DFT results

Q: What does ωB97X-D3(BJ) give for gaseous Mo(allyl)(CO) (name: (allyl)(carbonyl)molybdenum) (remark: a ground state's spin is unsure)?
A: The minimum center–ligand bond length r(Mo–C) is 1.868 Å, the max. central atom-ligand distance d(Mo-C) is 2.170 Å and the C-Mo-allyl angle is 92 degrees.

Task: estimate the PBE0-D3(BJ) result for gaseous MoCp(CO)2(NO).
Answer: d_min(Mo-C), centre to ligand 1.976 Å, d_max(Mo-C), central Mo to ligand C 2.371 Å, center-to-ligand Mo-N distance 1.80 Å, q_IAO(Mo) of the central atom 0.60 e and Bader charge on the central Mo 1.44 e

Task: estimate the ωB97X-D3(BJ) result for gaseous Mo(CO)4(CNMe)⁻ (doublet, anion of: tetracarbonyl(methyl isocyanide)molybdenum).
Answer: minimum center–ligand bond length r(Mo–C) 1.932 Å, max. central atom-ligand distance d(Mo-C) 2.050 Å, smallest ∠(C–Mo–C) 89 deg and maximum C-Mo-C angle 175 deg

Task: estimate the ωB97X-D3(BJ) result for gaseous Mo(CO)3(CNMe)⁻ (doublet, anion of: tricarbonyl(methyl isocyanide)molybdenum).
Answer: minimum center–ligand bond length r(Mo–C) 1.911 Å, max. central atom-ligand distance d(Mo-C) 2.072 Å, smallest ∠(C–Mo–C) 86 deg and maximum C-Mo-C angle 168 deg